DFT results

DFT (r2SCAN) predicts that the (111) face of cubic double perovskite strontium chromium rhenium oxide (half a layer of Cr termination above SrO3) has a magnetic moment within the atomic spheres of the uppermost Cr atoms of 2.13 Bohr magnetons and a magnetic moment within the atomic spheres of the uppermost Re atoms of 0.49 Bohr magnetons.
r²SCAN+U predicts that the (0001) face of Mn2TiO6 [P-31m, trigonal] (half a layer of Ti termination above 3 O, from the bulk band edges) has an E_vac − E_VBM of 8.62 eV.
DFT (r2SCAN) predicts that paired Cr-on-P and P-on-Cr antisites in CrP4 (chromium tetraphosphide) [C2/c, monoclinic] (charge: 0) has an energy required to interchange two atoms on nearby lattice sites of 2.79 eV.
hybrid DFT (HSE06) predicts that the (210) surface of MgB4O7 [Cmcm] (ending in O (out of B3O6) over BO, B2O3 (out of B3O6), Mg, BO3 (out of B3O6), BO, B3O5 (out of B3O6) and Mg, from the bulk band edges) has an E_vac − E_VBM of 9.47 eV.
DFT (r2SCAN) gives the (101) surface of Ce3Ni2B2N3 [I4/mmm] (ending in N over Ce and Ni) an electron work function of 3.16 eV.
r²SCAN+rVV10 with HSE06 band edges gives the point defect Si(Se) in SiSe2 (silicon(IV) selenide) [P21/c, monoclinic] (Wyckoff 4e, x = 0.49, y = 0.19, z = 0.73) a zero-phonon energy for hole capture at a centre of charge -1 of 2.07 eV, a reorganisation energy λ for hole capture by a centre of charge -1 of 0.59 eV, an average phonon energy ⟨ħω⟩ for hole trapping at a defect of charge -1 of 25 meV, a classical activation barrier to radiationless hole capture at a centre of charge -1 of 0.92 eV, an emission peak energy for radiative hole capture in charge state -1 of 1.48 eV and a luminescence band width at 300 K for capture of a hole by the defect with charge -1 of 0.43 eV.
DFT (r2SCAN) predicts that the (110) face of Ca4YIn5 [P4/mmm, tetragonal] (Ca4YIn5 termination above Ca4YIn5) has an electron work function of 3.44 eV.
DFT (r2SCAN) predicts that the (110) surface of Bi12SiO20 [I23] (ending in Bi over 3 O) has an outward displacement of the outermost Bi atoms relative to the slab centre of -0.30 Å.
r²SCAN+U gives the (100) face of FeSnF4 [P-1, triclinic] (SnF termination above F, from the bulk band edges) an E_vac − E_VBM of 4.93 eV.
hybrid DFT (HSE06) predicts that the point defect C(i) in 4H-carborundum [P63mc, hexagonal] has a ZPL of the conduction-band-to-defect transition (initial charge state +1) of 1.61 eV, a structural relaxation energy after a defect of charge +1 captures an electron of 0.49 eV, an average phonon energy for electron capture in charge state +1 of 112 meV, a Huang–Rhys factor (lower bound) for electron capture in the +1 charge state of 4.4, a classical CC-diagram barrier to nonradiative electron trapping by a defect of charge +1 of 0.63 eV and a PL band maximum ħω_max for radiative capture of a CBM electron in charge state +1 of 1.12 eV.
DFT (r2SCAN) gives the (100) face of Pd5SnAs [P4/mmm, tetragonal] (Pd3As termination above Pd2Sn and, on the other side, Pd2Sn termination above Pd3As) a surface energy γ̄ (mean of top and bottom surfaces) of 1.20 J/m^2 and a mean surface stress (f_xx + f_yy)/2 (tension positive) of 1.1 N/m.
hybrid DFT (HSE06) gives the (100) face of CuAu-type In0.5Ga0.5As (GaAs termination above InAs, from the bulk band edges) an E_vac − E_VBM of 5.28 eV.
r²SCAN with HSE06 band edges gives the point defect N(i) in Mg2TaN3 [C2/m, monoclinic] (under the most favorable growth conditions for the defect) a defect formation energy with E_F halfway between the VBM and CBM of 4.69 eV.
DFT (r2SCAN) predicts that NbRuP [Pnma, orthorhombic] has a calculated E_g of 0.00 eV.
r²SCAN+rVV10 with HSE06 band edges gives the point defect Zn(In) in wurtzite indium monophosphide [P63mc, hexagonal] (under the most favorable growth conditions for the defect) a defect formation energy with E_F halfway between the VBM and CBM of 0.25 eV.
r²SCAN+U gives the (010) face of beta-nickelous oxalate (2 O termination above C, from the bulk band edges) an E_vac − E_VBM of 8.46 eV.